DFT results

## cubic Pb$_7$CdTi$_8$O$_{24}$ (Pm$\bar{3}$m)
DFT-HSE06 results
total magnetic moment per atom: 0.0 μ_B/atom

## monoclinic LiBiSi$_2$O$_6$ (C2/c)
DFT-r2SCAN results
atomic volume: 12 Å³/atom

## CdIn2SiAs4 (I-42m)
HSE06+D3 results
total magnetic moment per atom: 0.0 μ_B/atom

## tetragonal TlCu$_2$S$_2$ (I4/mmm)
DFT-r2SCAN results
total magnetic moment per atom: 0.0 μ_B/atom